niobium nitride [P$\bar{6}$m2, No. 187], vacancy-mediated Ti diffusion, substituting for Nb, as a complex with a vacant Nb site / PBEsol on r²SCAN geometries (remark: not checked against measurements) / solute–vacancy binding energy (positive = attractive): 0.11 eV
IrAl intermetallic [Pm$\bar{3}$m, No. 221], vacancy-mediated W diffusion, substituting for Ir, as a complex with a vacant Ir site / PBEsol on r²SCAN geometries (remark: not checked against measurements; may not be converged with the cell's size; a structure wasn't relaxed in its final electronic state) / solute–vacancy binding energy (positive = attractive): -0.30 eV